InGa4PAs4 in Imm2, no. 44 / DFT-r2SCAN / calculated direct band gap 0.837 eV
Sr6IrRhC6P4N2 in Pm, no. 6 / PET-OMat-S (machine-learned potential) / cell volume per atom 22 Å3/atom
Sc2Ru3In in Cmmm, (100) surface, 6.6 Å film / DFT-HSE06 (remark: doubtful: it includes the strain energy of another functional's geometry) / γ_surf 2.0 J/m²
Pd-Pt-Zn-Cd compound Pd6Pt2ZnCd3 in I4mm, no. 107 / DFT-r2SCAN / θ_D from the mean sound velocity 269.8 K
FeSn2 in I4/mcm / DFT-PBEsol (remark: not the ground state) / density of states within about 0.4 eV of the Fermi energy 0.642 states/eV per atom / spin polarization near E_F -32.86 % / largest atomic spin magnetic moment 1.511 μB; vs measured: ordered moment = 1.6 μB (tetragonal, for Fe, neutron diffraction)
Zr5Sb3Se in P6_3/mcm, no. 193 / r²SCAN+rVV10+SOC / density of states within about 0.4 eV of the Fermi energy 0.556 states/eV per atom
Sb2SSeI2 in Pm, sheet, 2 layers / rVV10 / directional harmonic mean hole mass ⟨1/m_h*⟩⁻¹ 1.154 m_0
Cr2Ti3CN4 in R3m, no. 160, Sn_Ti (site 3 of 3), site fraction 1/12 / DFT-r2SCAN / unit cell dimension a 3.013 Å / unit-cell edge length c 36.35 Å / average distance from the impurity site to the 6 nearest atoms 2.192 Å / change in average atomic volume 1.730 %